Q: What does PBEsol give for CaLaNi (I4mm, No. 107)?
A: The basal-plane ρλ is 13.61 10⁻¹⁶ Ω m², the ρλ along the c-axis is 18.51 10⁻¹⁶ Ω m², the isotropic Poisson ratio (VRH) is 0.311, the longitudinal wave speed cL in a polycrystal is 3.346 km/s, the speed of sound (shear waves, polycrystal) is 1.752 km/s and the Debye temperature from elastic wave velocities is 196.0 K.

Q: What does r²SCAN give for Mo2RuAl (P4mm)?
A: The basal-plane ρλ is 10.30 10⁻¹⁶ Ω m² and the ρλ along the c-axis is 13.70 10⁻¹⁶ Ω m².

Q: What does r²SCAN give for LaLu2Zn (P4mm, No. 99)?
A: The basal-plane ρλ is 17.07 10⁻¹⁶ Ω m² and the ρλ along the c-axis is 31.07 10⁻¹⁶ Ω m².

Q: What does PBEsol give for CaPdAuZn (R3m, No. 160) (constrained to the CaPdCuZn lattice)?
A: The basal-plane ρλ is 10.88 10⁻¹⁶ Ω m² and the ρλ along the c-axis is 18.25 10⁻¹⁶ Ω m².

Q: What does r²SCAN give for PdTeSe (P3m1, No. 156)?
A: The basal-plane ρλ is 15.14 10⁻¹⁶ Ω m² and the ρλ along the c-axis is 17.84 10⁻¹⁶ Ω m².

Task: estimate the r²SCAN result for Pd (Fm-3m, No. 225) (uniaxial strain ε = +1.6% along [111]).
Answer: basal-plane ρλ 4.201 10⁻¹⁶ Ω m², ρλ along the c-axis 5.127 10⁻¹⁶ Ω m², elastic strain energy 1.836 meV/atom and stress along the uniaxial loading direction (positive for tension) 2.590 GPa

Q: What does PBEsol give for body-centered cubic Mo ((111) biaxial strain, ε = +0.8%)?
A: The basal-plane ρλ is 5.928 10⁻¹⁶ Ω m², the ρλ along the c-axis is 5.953 10⁻¹⁶ Ω m², the elastic strain energy is 2.852 meV/atom and the direction-averaged in-plane stress σip (positive for tension) is 3.549 GPa.

Task: estimate the r2SCAN+rVV10 result for AuSn2 (R-3m, No. 166).
Answer: basal-plane ρλ 10.09 10⁻¹⁶ Ω m² and ρλ along the c-axis 14.31 10⁻¹⁶ Ω m²

Q: What does PBEsol give for MoP (P-6m2)?
A: The basal-plane ρλ is 12.55 10⁻¹⁶ Ω m² and the ρλ along the c-axis is 9.042 10⁻¹⁶ Ω m².

Q: What does r²SCAN give for Ti2AgCu (P4mm, No. 99)?
A: The basal-plane ρλ is 11.10 10⁻¹⁶ Ω m² and the ρλ along the c-axis is 19.73 10⁻¹⁶ Ω m².

Q: What does PBEsol give for Sr2Cu3Sn (R-3m)?
A: The basal-plane ρλ is 16.64 10⁻¹⁶ Ω m², the ρλ along the c-axis is 10.91 10⁻¹⁶ Ω m², the isotropic Poisson ratio (VRH) is 0.299, the longitudinal wave speed cL in a polycrystal is 3.806 km/s, the speed of sound (shear waves, polycrystal) is 2.037 km/s and the Debye temperature from elastic wave velocities is 246.4 K.

Q: What does r²SCAN give for TiAu2Zn (I4/mmm, No. 139) (constrained to the TiPd2Zn lattice)?
A: The basal-plane ρλ is 12.16 10⁻¹⁶ Ω m² and the ρλ along the c-axis is 13.09 10⁻¹⁶ Ω m².